Simulation summary

monoclinic RbAuBr4 (rubidium tetrabromoaurate) (P2_1/c) was studied in r2SCAN + SOC (remark: The undoped crystal's own electrons and holes change the coefficient by 10 μV/K or more up to 10¹⁸ per cm³ at 900 K, and the second set's often at heavier doping and lower temperature too. Those values hang on the gap, and on giving electrons and holes the same relaxation time. r2SCAN usually makes a gap too narrow. HSE06 gives these bands a gap of 2.38 eV; The holes are so heavy that they may hop rather than move in bands, which the calculation assumes), where its Seebeck coefficient S (undoped, DOS scattering, 900 K) equals -376 uV/K.
monoclinic BiSe2 (bismuth diselenide) (C2/m) was studied in HSE06 + SOC, where its Seebeck coefficient S (undoped, DOS scattering, 600 K) equals -378 uV/K and its Seebeck coefficient S (undoped, DOS scattering, 900 K) equals -210 uV/K.